{"compound": "LuRe2", "space_group": "P63/mmc", "method": "r²SCAN", "net spin moment [μB per atom]": 0.00}